Calculations on Mg3ZnSeS2Te (Pmm2) with hybrid DFT (HSE06) yield a cell length a of 4.127 Å, a lattice parameter b of 4.175 Å, a c of 11.67 Å, a D_calc of 3.378 g/cm^3, a mean NN distance of 2.490 Å and an average distance from Se to its 4 nearest neighbors of 2.560 Å.